Computed values

1. FrV2Br6 in C2/m: HSE sizes of the largest moments within atomic spheres (V) 2.53 μB
2. MgAu2In in Pmmn: r²SCAN interband ε2 (3 eV) 6.3, interband ε2 (5 eV) 3.2
3. SrSn2Cl6·5H2O in C2/c: r²SCAN+rVV10 volume 15 Å³ per atom
4. La2PtZn7 in P-4m2: r²SCAN density 8.00 g/cm³
5. Cm2Br5 in P2_1/m: r²SCAN+rVV10 electrons per atom (filled shells, Cm 6d) 2.0, electrons per atom (filled shells, Cm 5f) 7.1, band centre from the valence band top (filled shells, Cm 5f) -4.59 eV, electrons per atom (filled shells, Br 4p) 5.3, band centre from the valence band top (filled shells, Br 4p) -4.56 eV
6. Fr3CeF6 in C2/m: r²SCAN+U mean Bader basin volume (Fr) 42.8 Å³, mean Bader basin volume (Ce) 18.4 Å³, mean Bader basin volume (F) 19.3 Å³
7. Y5Ge3 in I4/mcm: r²SCAN electrons per atom (filled shells, Y 4d) 2.0, band centre from the Fermi level (filled shells, Y 4d) -1.88 eV, electrons per atom (filled shells, Ge 4s) 1.4, band centre from the Fermi level (filled shells, Ge 4s) -8.46 eV, electrons per atom (filled shells, Ge 4p) 3.2, band centre from the Fermi level (filled shells, Ge 4p) -2.30 eV
8. Sc3Ru4In in R-3m: r²SCAN resistivity times mean free path along worst axis 12.0 ×10⁻¹⁶ Ω m²